DFT results

Co₃Ni (P6₃/mmc), (30-31) facet by r²SCAN -> work function Φ 4.75 eV